{"formula": "beryllium sulfide (BeS)", "sg": "#160", "xc": "HSE06", "calculated band gap [eV]": 2.92, "expt.": "BeS (F-43m): band gap = 5.5 eV"}
{"formula": "Lu6V36C35", "sg": "#12", "xc": "r2SCAN", "bulk modulus B_0 [GPa]": 214}
{"formula": "(041)-oriented SmAu4Si2 surface", "sg": "#65", "xc": "r2SCAN", "electron work function [eV]": 4.39}
{"formula": "Zr2W3Re", "sg": "P4332", "xc": "r2SCAN", "volume [A^3/atom]": 18.2}
{"formula": "Rb6PbBr8", "sg": "#148", "xc": "r2SCAN+rVV10", "mass density [g cm⁻³]": 3.94, "formation energy ΔE_cp relative to the most competing phases [meV atom⁻¹]": 22, "cohesive energy [eV/atom]": 3.12}
{"formula": "Y2BeO4", "sg": "#62", "xc": "HSE06", "calculated direct band gap [eV]": 5.76}
{"formula": "Ba2Ru7O18", "sg": "P-1", "xc": "r2SCAN", "volume [A^3/atom]": 12.1}
{"formula": "Cs3Li2MgPSeS", "sg": "#11", "xc": "rev-vdW-DF2", "volume [A^3/atom]": 27.6}